Within r2SCAN+rVV10, C6H6LaNO8S (No. 2) is found to have an average Bader volume of N of 8.8 Å3, an average Bader volume of H of 4.3 Å3, an average Bader volume of La of 17.6 Å3, an average Bader volume of C of 9.2 Å3, an average Bader volume of O of 15.4 Å3 and an average Bader volume of S of 3.5 Å3. SrMgAg2Zn2 (No. 164) was studied in r²SCAN, where its average Bader volume of Sr equals 21.2 Å3, its average Bader volume of Mg equals 6.7 Å3, its average Bader volume of Ag equals 28.7 Å3 and its average Bader volume of Zn equals 22.4 Å3. Cu3ZnCr4O12 (No. 204) was studied in r2SCAN+U, where its average Bader volume of Cu equals 8.7 Å3, its average Bader volume of Zn equals 9.9 Å3, its average Bader volume of Cr equals 6.9 Å3 and its average Bader volume of O equals 10.2 Å3. Within r2SCAN+rVV10, Cs6SF4 (No. 63) is found to have an average Bader volume of Cs of 36.4 Å3, an average Bader volume of S of 39.6 Å3 and an average Bader volume of F of 17.7 Å3. Within r²SCAN, Pd2ZrIn (No. 194) is found to have an average Bader volume of Pd of 20.4 Å3, an average Bader volume of Zr of 14.9 Å3 and an average Bader volume of In of 18.6 Å3. Rb2NaInP2 (No. 72) was studied in r2SCAN+rVV10, where its average Bader volume of Rb equals 30.4 Å3, its average Bader volume of Na equals 9.8 Å3, its average Bader volume of In equals 20.6 Å3 and its average Bader volume of P equals 40.3 Å3. Within r2SCAN+U, GaMoF6 (No. 148) is found to have an average Bader volume of Ga of 6.4 Å3, an average Bader volume of Mo of 12.8 Å3 and an average Bader volume of F of 13.8 Å3. CsTl2CdCl5 (No. 140) was studied in r2SCAN+rVV10, where its average Bader volume of Cs equals 35.5 Å3, its average Bader volume of Tl equals 29.6 Å3, its average Bader volume of Cd equals 19.1 Å3 and its average Bader volume of Cl equals 31.1 Å3. Hf3N2 (R-3c) was studied in r²SCAN, where its average Bader volume of Hf equals 15.3 Å3 and its average Bader volume of N equals 11.6 Å3. Within r²SCAN, ScTi4Co5 (No. 123) is found to have an average Bader volume of Sc of 10.7 Å3, an average Bader volume of Ti of 9.9 Å3 and an average Bader volume of Co of 17.5 Å3. Within r²SCAN, Ra3Gd2MoO9 (No. 164) is found to have an average Bader volume of Ra of 26.6 Å3, an average Bader volume of Gd of 14.1 Å3, an average Bader volume of Mo of 8.4 Å3 and an average Bader volume of O of 14.3 Å3. La6AsP2Se3 (No. 12) was studied in r2SCAN+rVV10, where its average Bader volume of La equals 23.0 Å3, its average Bader volume of As equals 34.2 Å3, its average Bader volume of P equals 32.4 Å3 and its average Bader volume of Se equals 33.8 Å3. Within r²SCAN, AgIn2Ga5 (No. 11) is found to have an average Bader volume of Ag of 22.7 Å3, an average Bader volume of In of 23.3 Å3 and an average Bader volume of Ga of 18.8 Å3. Within r²SCAN, BaMgGa2Al (No. 119) is found to have an average Bader volume of Ba of 27.2 Å3, an average Bader volume of Mg of 7.9 Å3, an average Bader volume of Ga of 32.0 Å3 and an average Bader volume of Al of 20.4 Å3. CuSb2 (No. 58) was studied in r²SCAN, where its average Bader volume of Cu equals 14.8 Å3 and its average Bader volume of Sb equals 27.3 Å3. Within r²SCAN, Sr2CrPd3As4 (No. 115) is found to have an average Bader volume of Sr of 18.4 Å3, an average Bader volume of Cr of 14.4 Å3, an average Bader volume of Pd of 20.4 Å3 and an average Bader volume of As of 22.3 Å3. Cu5Al3 (No. 65) was studied in r²SCAN, where its average Bader volume of Cu equals 15.5 Å3 and its average Bader volume of Al equals 7.4 Å3. ordered Mo2In0.5Al0.5C (No. 187) was studied in r²SCAN, where its average Bader volume of Mo equals 15.2 Å3, its average Bader volume of In equals 19.4 Å3, its average Bader volume of Al equals 12.4 Å3 and its average Bader volume of C equals 9.2 Å3. Within r²SCAN, ZrRh5As (No. 123) is found to have an average Bader volume of Zr of 11.8 Å3, an average Bader volume of Rh of 16.5 Å3 and an average Bader volume of As of 13.3 Å3. Within r²SCAN, LaMg2PtSi (I4mm) is found to have an average Bader volume of La of 23.0 Å3, an average Bader volume of Mg of 6.8 Å3, an average Bader volume of Pt of 38.8 Å3 and an average Bader volume of Si of 32.4 Å3. Sr4AlBi4 (No. 137) was studied in r2SCAN+rVV10, where its average Bader volume of Sr equals 22.1 Å3, its average Bader volume of Al equals 12.4 Å3 and its average Bader volume of Bi equals 56.8 Å3. Within r²SCAN, Hf3Ti2Rh3 (No. 71) is found to have an average Bader volume of Hf of 14.8 Å3, an average Bader volume of Ti of 13.3 Å3 and an average Bader volume of Rh of 22.1 Å3. Within r2SCAN+rVV10, Cs2CeAs2O6 (No. 12) is found to have an average Bader volume of Cs of 34.0 Å3, an average Bader volume of Ce of 16.3 Å3, an average Bader volume of As of 20.0 Å3 and an average Bader volume of O of 16.3 Å3. Tb5Ge3B (No. 193) was studied in r²SCAN, where its average Bader volume of Tb equals 18.5 Å3, its average Bader volume of Ge equals 32.0 Å3 and its average Bader volume of B equals 18.8 Å3. Y2NbRh3 (No. 166) was studied in r²SCAN, where its average Bader volume of Y equals 15.0 Å3, its average Bader volume of Nb equals 16.2 Å3 and its average Bader volume of Rh equals 21.9 Å3. Sr2MnNi3As4 (P-4m2) was studied in r²SCAN, where its average Bader volume of Sr equals 17.3 Å3, its average Bader volume of Mn equals 13.5 Å3, its average Bader volume of Ni equals 14.3 Å3 and its average Bader volume of As equals 22.0 Å3. Within r2SCAN+rVV10, C15H6CuN7S (Pmn21) is found to have an average Bader volume of Cu of 13.2 Å3, an average Bader volume of C of 10.0 Å3, an average Bader volume of N of 19.2 Å3, an average Bader volume of H of 5.9 Å3 and an average Bader volume of S of 27.5 Å3. ordered Sc2PdIn0.5Ga0.5 (No. 166) was studied in r²SCAN, where its average Bader volume of Sc equals 11.7 Å3, its average Bader volume of Pd equals 27.1 Å3, its average Bader volume of In equals 26.7 Å3 and its average Bader volume of Ga equals 26.5 Å3. Within r²SCAN, Nb2VGa2 (No. 127) is found to have an average Bader volume of Nb of 16.3 Å3, an average Bader volume of V of 13.5 Å3 and an average Bader volume of Ga of 17.0 Å3. Within r²SCAN, Zr2Cr4Co3C3 (No. 15) is found to have an average Bader volume of Zr of 12.6 Å3, an average Bader volume of Cr of 9.7 Å3, an average Bader volume of Co of 15.1 Å3 and an average Bader volume of C of 10.2 Å3. BaZn (P63/mmc) was studied in r2SCAN+rVV10, where its average Bader volume of Ba equals 48.3 Å3 and its average Bader volume of Zn equals 29.6 Å3. V4O3F9 (P1) was studied in r2SCAN+U, where its average Bader volume of V equals 7.1 Å3, its average Bader volume of O equals 15.0 Å3 and its average Bader volume of F equals 14.0 Å3.